Computed values

ordered Ba<sub>0.25</sub>Sr<sub>0.75</sub>CuO<sub>2</sub> (Cm, No. 8) | r2SCAN meta-GGA (remark: doubtful: it includes the strain energy of another functional's geometry) | ΔH<sub>mix</sub> relative to SrCuO<sub>2</sub> (Cmcm) and BaCuO<sub>2</sub> (Cmcm) 12.74 meV/atom